First-principles data

1. Ni$_3$Pt$_5$Co$_2$ (space group C2/m), biaxial ε$_∥$ = -0.8%, (001) plane: r²SCAN magnetization M 0.9 μB per atom
2. Mn4Fe2PbSn (space group P-4m2): GGA-PBEsol (remark: not the ground state; doubtful: the cells may be in different spin or electronic states, so their differences needn't come from the stated change) magnetization M 1.7 μB per atom
3. MnRuBr6 (space group C2/m), -0.8% biaxial strain in the (010) plane: LDA magnetization M 0.7 μB per atom
4. Co$_3$Ni (space group P4/nmm): WC magnetization M 1.4 μB per atom
5. hexagonal SmNi3B2 (space group P6/mmm): rMS-RPBEl magnetization M 1.0 μB per atom
6. MnFeGe (space group P63/mmc), at 9 GPa: LDA magnetization M 0.9 μB per atom
7. CrAs$_3$Se$_6$S$_2$ (space group C2/m): r2SCAN+rVV10 magnetization M 0.2 μB per atom
8. Au$_5$Cr$_3$ (space group Cmmm), P = 2 GPa: HISS (remark: not the ground state) magnetization M 1.7 μB per atom
9. Ni$_5$Pd$_3$Mn$_2$ (space group P4/mmm): r²SCAN magnetization M 1.2 μB per atom
10. CuCo$_4$Zr (space group F$\bar{4}$3m), parallel spins: HSE magnetization M 1.0 μB per atom
11. CoCaF$_5$ (space group C2/m), biaxial ε$_∥$ = -2%, (001) plane: r²SCAN magnetization M 0.0 μB per atom
12. LaYMn4Si4 (space group P4/mmm): GGA-PBE magnetization M 0.7 μB per atom
13. Fe$_2$AgSbTe$_4$ (space group Aem2): HSE magnetization M 0.0 μB per atom
14. Ni$_5$Ge (space group C2/m), biaxial ε$_∥$ = +2%, (100) plane: r²SCAN magnetization M 0.3 μB per atom
15. Ni$_3$CoFe$_4$B$_4$ (space group Amm2): SOGGA magnetization M 0.8 μB per atom
16. TaMo$_2$VTe$_8$ (space group P3m1): r2SCAN+rVV10 magnetization M 0.1 μB per atom